Computed values

Si(OSiH₃)₂(SiH₃)-H cluster (model of silicon's native oxide) with its Si-H bond oxidized by H₂O₂ and HCl in aqueous solution, one-step oxidation mechanism, with 3 additional explicit waters, etchant as a preformed complex at 1 M
functional: ωB97M-V/SMD//B3LYP-D4
remark: this method missed its lab check
Gibbs free energy of the reactant complex relative to the separated reactants at 25 °C: 33.9 kJ mol⁻¹
ΔG‡ vs separated reactants (Si–O and H–O formation, Si–H and O–O cleavage, transfer of 2 H, 25 °C): 126.1 kJ mol⁻¹
relative Gibbs energy of the post-reaction complex (25 °C, separated reactants as zero): -441.4 kJ mol⁻¹

an O vacancy near the interface of Al2SiO5 on GaN(0001), 3.0 Å into the amorphous Al2SiO5 from interface 1, the Ga face, (0001), of GaN against Al2SiO5, at a site bonded to 1 Al + 1 Si
functional: HSE06
remark: one site in one model; a metastable level; includes a wider rearrangement of the stack; not converged with the cell's size; a lower structure may be missing; this method missed its lab check
ε(+2/+1) − E_VBM, GaN: 3.06 eV
depth of the (+2/+1) level below the GaN conduction band minimum: 0.15 eV
Et − Ev (+2/+1), a-Al₂SiO₅: 3.89 eV
(+2/+1) charge transition level below the CBM of amorphous Al₂SiO₅: 1.83 eV

CdTe (F-43m) with Cu on 6.25% of the Cd sites (9.0×10²⁰ cm⁻³), periodic array of neutral dopants, at the undoped r2SCAN+rVV10 lattice, no spin-orbit coupling
functional: LAK on r2SCAN geometries
remark: not checked against measurements
no. of itinerant holes per dopant atom: 1

adsorbed rhenium cluster of 4 atoms on clean ZrN(100), prior to any reaction with the substrate
functional: RPBE
remark: the same calculation in r2SCAN+rVV10 missed its lab check
ΔE(upright or heaped − flat-lying): 0.90 eV